At the DFT (r2SCAN) level, Fe7As (C2/m) shows a net moment of 2.30 μB/atom.

According to r2SCAN+rVV10, LiMn2ScSe4 (P21/c) has a net moment of 0.00 μB/atom.

At the DFT (r2SCAN) level, TiFeH2 (Cmmm) shows a net moment of 0.00 μB/atom.

At the DFT (r2SCAN) level, Mn2NiSb2 (P-6m2) shows a net moment of 0.00 μB/atom.

According to r2SCAN+D4, NbBr4 (niobium(IV) bromide) (C2/m) has a net moment of 0.00 μB/atom.

At the DFT (r2SCAN) level, Ca(ClO4)2 (P-42m) shows a net moment of 0.00 μB/atom.

According to DFT-PBE, Ti2SF (P6_3/mmc) has a net moment of 0.00 μB/atom.

At the DFT (r2SCAN) level, VIrBe (Pnma) shows a net moment of 0.00 μB/atom.